| compound | space group | system | theory | remark | result |
|---|---|---|---|---|---|
| Na$_3$SF | Pm$\bar{3}$m | - | TM | - | median energy of the optical transitions 6.521 eV |
| SeOCl2 | P21/m | at 0.5 GPa | PBEsol+D3(BJ) | - | calculated smallest direct gap 3.099 eV |
| Mo$_3$Ag | Pm$\bar{3}$n | - | GGA-PBEsol | - | formation energy 0.37 eV/atom |
| ordered Ba$_{0.5}$Sr$_{0.5}$Ga$_2$O$_4$ | P1 | - | MACE-MPA-0 (machine-learned potential) | - | volume 15.9 Å³/atom |
| CsAsCl$_6$ | F$\bar{4}$3m | - | r²SCAN | - | bulk modulus 6 GPa |
| BaAuZn$_2$Pb | I4mm | - | r²SCAN | - | density 8.926 g/cm³; mean distance to the nearest neighbour 2.854 Å; lattice constant a 4.702 Å; lattice constant c 11.31 Å; mean distance from the Pb site to its 5 nearest neighbours 2.849 Å |
| Y2LuHf3Ir6 | Immm | - | rVV10+SOC | - | density of states within about 0.4 eV of the Fermi level 0.663 states/eV per atom |
| tetragonal barium gold palladium germanide (BaAuPdGe2) | No. 119 | - | GGA-PBEsol | - | density of states within about 0.2 eV of the Fermi level 0.571 states/eV per atom |
| LaAu2AlO4 | C2/m | - | r2SCAN+rVV10 | - | calculated band gap 1.63 eV |
| Mn3SO8 | P2 | - | HSE06 | not the ground state | net magnetic moment 0.92 μB/atom |
| MgHfPb$_2$O$_6$ | F$\bar{4}$3m | - | MACE-MPA-0 (machine-learned potential) | without LO-TO splitting | highest zone-center phonon frequency 803 cm-1 |
| CuAgCrO4 | I-4 | - | RPA@r2SCAN | - | formation energy -1.08 eV/atom |